Computed values

Ti2RhPtZn2 in P-6m2 by OFR2 => formation energy -0.60 eV/atom
Y4PSbBi2 in P2/m by GGA-PBEsol => formation energy -1.16 eV/atom